First-principles data

1. cubic AlNi [No. 221], random distribution of Re on the Ni sublattice, 11.8 per 100 lattice sites, or 24% of the Ni sites: LDA on PBEsol geometries g(EF), electronic density of states per atom at the Fermi level 0.47 states/(eV atom)
2. Cu [Fm-3m], randomly placed S atoms on Cu sites, 12.0 per 100 lattice sites: r2SCAN on PBEsol geometries g(EF), electronic density of states per atom at the Fermi level 0.25 states/(eV atom)
3. tetragonal Al3Ti [No. 139], isolated 2.97 nm thick (112) slab, D022 structure, 13 atomic layers: r2SCAN meta-GGA (remark: magnetic here, unlike the bulk, perhaps spuriously; functionals differ widely on its moments) g(EF), electronic density of states per atom at the Fermi level 0.425 states/(eV atom)
4. TaC [Fm-3m], free-standing 1.79 nm thick (100) film, 8 atomic layers: r2SCAN meta-GGA g(EF), electronic density of states per atom at the Fermi level 0.325 states/(eV atom)
5. ZrN [Fm-3m], free-standing 2.98 nm thick (100) film, 13 atomic layers: PBEsol on rescaled r2SCAN geometries g(EF), electronic density of states per atom at the Fermi level 0.316 states/(eV atom)
6. TiN [Fm-3m], randomly placed Mo atoms on Ti sites, 12.0 per 100 lattice sites, or 24% of the Ti sites: DFT (PBEsol) g(EF), electronic density of states per atom at the Fermi level 0.36 states/(eV atom)
7. tetragonal Al2Cu [No. 140], isolated 3.11 nm thick (110) slab, 29 atomic layers, both faces Al-terminated and cut 1.35 Å above the next Al layer, with 4.9 O atoms/nm² adsorbed in an ordered layer on the top face: r2SCAN meta-GGA DOS at EF per conductor atom 0.318 states/(eV atom)
8. Ni2Si as a non-crystalline solid, melt-quenched, begun with parallel moments: r2SCAN on PBEsol geometries (remark: this functional tends to overestimate metals' moments; a learned potential made the glass) electronic DOS N(εF) per atom 0.48 states/(eV atom), energy above the Pnma crystal 0.140 eV/atom
9. tetragonal Al3Ru2 [No. 139], isolated 0.44 nm thick (110) slab, 2 atomic layers: RPBE on rescaled r2SCAN geometries (remark: functionals differ widely on its moments) g(EF), electronic density of states per atom at the Fermi level 0.891 states/(eV atom)
10. Rh [Fm-3m], randomly placed Ge atoms on Rh sites, 2.9 per 100 lattice sites: r2SCAN on PBEsol geometries g(EF), electronic density of states per atom at the Fermi level 1.1 states/(eV atom)
11. CoSi [P213], free-standing 0.76 nm thick (111) film, 12 atomic layers, unlike faces with the top one Co-terminated and cut 0.71 Å above the next Si layer, with 3 N atoms/nm² adsorbed in an ordered layer on the top face: PBEsol on rescaled r2SCAN geometries (remark: functionals differ widely on its moments) DOS at EF per conductor atom 0.753 states/(eV atom)
12. W60B15N25 as a non-crystalline solid, melt-quenched: LDA on PBEsol geometries (remark: some light atoms bonded to each other; a learned potential made the glass) electronic DOS N(εF) per atom 0.46 states/(eV atom)
13. amorphous Ni36Al54N10, melt-quenched: DFT (PBEsol) (remark: a learned potential made the glass) electronic DOS N(εF) per atom 0.33 states/(eV atom)
14. Re [P63/mmc], free-standing 1.05 nm thick (10-11) film, 10 atomic layers, both faces Re-terminated and cut 0.35 Å above the next layer: PBEsol + non-self-consistent spin-orbit coupling on rescaled r2SCAN geometries g(EF), electronic density of states per atom at the Fermi level 0.834 states/(eV atom)
15. orthorhombic Si2Ti [No. 70], isolated 0.87 nm thick (111) slab, with a the shortest axis and c the longest, 14 atomic layers, both faces Si-terminated and cut 0.28 Å above the next Si layer, with 4.4 N atoms/nm² adsorbed in an ordered layer on the top face: r2SCAN meta-GGA DOS at EF per conductor atom 0.472 states/(eV atom)
16. Ti72Si18C10 as a non-crystalline solid, melt-quenched: DFT (PBEsol) (remark: a learned potential made the glass) electronic DOS N(εF) per atom 0.98 states/(eV atom)